Computed values

bare monoclinic HfO2(-111), one impact of a neutral 25 eV Ar atom, incident along the normal, aimed at a point 0.1 Å from the highest Hf atom, on a line that passes 1.69 Å from O at the top and 0.10 Å from Hf 0.9 Å below the top, slab at 0 K / PBEsol molecular dynamics (remark: not checked against measurements; one trajectory, not a mean) / no. of slab bonds still broken at the end: 0.00
graphite(0001) surface, one impact of a neutral 30 eV Ar atom, incident along the normal, on a line that passes 0.08 Å from C at the top and 1.36 Å from C at the top, slab at 0 K / r²SCAN molecular dynamics (remark: not checked against measurements; one trajectory, not a mean) / no. of slab bonds still broken at the end: 0.00
bare Pt(111), one impact of a neutral 6.8 eV Xe atom, incident at 30° from the normal, on a line that passes 1.53 Å from Pt at the top and 1.72 Å from Pt at the top, slab at 0 K / r²SCAN molecular dynamics (remark: not checked against measurements; one trajectory, not a mean) / no. of slab bonds still broken at the end: 0.00
Mo(110), with half a layer of O in threefold hollows (2×1), one impact of a neutral 25 eV Ar atom, incident along the normal, on a line that passes 0.72 Å from O 1.1 Å above the top and 0.97 Å from Mo 0.1 Å below the top, slab at 0 K / r²SCAN molecular dynamics (remark: not checked against measurements; one trajectory, not a mean) / no. of slab bonds still broken at the end: 0.00